Calculated properties

Mg2Zn2Te3Se [Pm] | PBEsol | hole conductivity effective mass (directional harmonic mean) 0.371 m_0 | enthalpy of mixing ΔH_mix from the Pm end members MgZnTe2 and MgZnSe2 6.038 meV per atom
HgSb2 [P-3m1], N_i^{0}, supercell size: 27 atoms | r2SCAN | mean density of states in a window of roughly ±0.4 eV centred on EF 0.282 states/eV per atom